| Crystal | Space group | Case | Functional | Remark | Result |
|---|---|---|---|---|---|
| MgTlY | P6̄2m | r2SCAN lattice parameters and atomic positions | DFT-PBEsol | - | resistivity–mean free path product for transport along a, constant-λ approximation 156 ×10⁻¹⁶ Ω m²; (ρ₀λ)_c, constant mean free path 58.9 ×10⁻¹⁶ Ω m²; resistivity × mean free path (constant MFP, based on direction-averaged conductivity) 101 ×10⁻¹⁶ Ω m² |
| O adsorbed on free-standing single-layer SnO | - | - | r²SCAN+rVV10 | not checked against measurements | binding energy of the free neutral atom to the sheet (positive if bound) 4.01 eV |
| WS₂ (2H polytype, P63/mmc) containing 3.7×10²⁰ As atoms per cm³ on 1% of its S lattice sites | - | layered bulk, neutral dopants in a periodic supercell, undoped r2SCAN+rVV10 lattice parameters, without SOC | LAK on r²SCAN+rVV10 geometries | not checked against measurements | valence-band shift ΔEv relative to the undoped crystal, aligned at the host cores 0.045 eV; fraction of spectral weight preserved at the valence band edge 98 %; As character of the VBM 1.1 %; ΔEC on doping (host-core aligned) 0.013 eV; conduction-band-edge spectral weight after doping 99 %; As character of the CBM 0.2 % |
| a-InZnO (In:Zn = 2:1) | - | Zn atom (bonded to 4 O; 2.98 Å from the defect) at an O vacancy holding two H (charge +2; as one H on metal and a hydroxyl; the missing O was bonded to 4 In; nearest metals In at 2.1 Å, In at 2.2 Å, In at 2.7 Å, In at 3.1 Å and In at 3.5 Å) | HSE06 on r²SCAN geometries | such values missed their lab check; a learned potential made the glass | ⁶⁷Zn quadrupole coupling C_Q (eQV_zz/h) 22.1 MHz |
| AlRh | Pm3̄m | freestanding [111]-oriented nanowire, 0.96 nm in diameter,, modeled as a periodic Al₁₄Rh₁₄ cell of 28 atoms | PBEsol on rescaled r²SCAN geometries | this method missed its lab check on elements' work functions | electron work function 4.64 eV |
| clean (101̄0)-oriented AlN surface | - | Ga atom (bonded to 3 C, and to N of the surface) of intact adsorbed GaMe3, surface coverage 1.08 nm⁻² | r²SCAN ΔSCF on r²SCAN+rVV10 geometries | its lab check passed, but had no case like this; partly dissociated, with a bond stretched by over 18%; its calibration, in a metal, may not carry over; at best metastable, as a reacted form is lower | Ga 2p3/2 XPS binding energy referred to the vacuum level of the surface before adsorption and calibrated to a single measured peak 1121.89 eV |
| glassy phosphosilicate network of composition Si₃₂P₄O₇₄ with 0.125 P atoms per Si | - | one Ne atom | transition-state theory on PBE0-D3(BJ) on r²SCAN+rVV10 geometries | not checked against measurements; the glass is a bond-switching model; uncertain by an order of magnitude or more; a real film may be far more permeable; in some cells the top is approximate, as no saddle converged | log₁₀[P/(mol m⁻¹ s⁻¹ Pa⁻¹)] for the dilute gas at 25 °C, 5-cell median -20.9; log₁₀[P/(mol m⁻¹ s⁻¹ Pa⁻¹)] for the dilute gas at 200 °C, 5-cell median -18.3; log₁₀[P/(mol m⁻¹ s⁻¹ Pa⁻¹)] for the dilute gas at 400 °C, 5-cell median -16.9; log₁₀[P/(mol m⁻¹ s⁻¹ Pa⁻¹)] for the dilute gas at 900 °C, 5-cell median -15.5 |
| otherwise H-covered 4H-SiC(0001) with bilayer steps | - | reaction SiCl2(g) + CH3* → CH2(SiHCl2)* (insertion in a surface bond) at a surface C atom at a step's edge, a neighbouring C bears H, 2.62 nm² cell | RPBE//r²SCAN+rVV10 | not checked against measurements | adsorption energy prior to reaction, negative for binding 0.09 eV; reaction energy relative to the separated reactants -0.72 eV |
| anatase TiO₂ with 3 Ti replaced by Hf in a supercell of 8 formula units | - | one SQS realization, zero-stress geometry, s.g. P2 | DFT-PBEsol | not checked against measurements | lowest zone-center optical phonon frequency of the 24-atom cell without LO-TO splitting 30 cm⁻¹; highest optical phonon frequency at q = 0 (24-atom cell, no non-analytical correction) 823 cm⁻¹ |
| hydroxylated (1̄11) surface of monoclinic ZrO₂ with 4.5 bridging OH groups per nm² | - | surface O atom (bonded to 2 H and Zr; accepting an H bond from O, donating an H bond to O; 0.6 Å above the adsorbate-free surface's top heavy atom) beside reacted acetylacetone (enol) (split into C5H7O2 (on Zr) and H (on O)), surface coverage 0.75 nm⁻² | r²SCAN ΔSCF on r²SCAN+rVV10 geometries | its lab check passed, but had no case like this; other products may be lower | O 1s XPS binding energy referred to the vacuum level of the surface before adsorption and calibrated to a single measured peak 538.17 eV; binding energy offset of the oxygen 1s photoemission peak from the substrate's own peak 3.51 eV; O 1s initial-state shift vs. the substrate line 1.64 eV; ΔBE_final(O 1s) vs. substrate peak 1.87 eV |
| Cu3Sn | P63/mmc | - | PBEsol + Boltzmann transport | the same calculation in r2SCAN missed its lab check | electrical resistivity due to phonon scattering at 295 K, current along a 7.31 uOhm cm; ρph along the c axis at 295 K 6.12 uOhm cm; phonon-limited electrical resistivity at 295 K, averaged over directions 6.86 uOhm cm |
| SiF* → F* + Si* on the Si-terminated (101̄2) surface of TaSi₂ | - | - | harmonic transition-state theory on optB88-vdW//rev-vdW-DF2 | the same calculation in rev-vdW-DF2 missed its lab check on barriers; the surface itself rearranges; the barrier may be too low, as DFT didn't follow the whole path; a much lower path may exist | log10 of the forward rate constant in s⁻¹ at 200 °C 1.3; log10 of the forward rate constant in s⁻¹ at 300 °C 3.3; log10 of the forward rate constant in s⁻¹ at 400 °C 4.8; log10 of the reverse rate constant in s⁻¹ at 300 °C, per site at unit coverages 4.3 |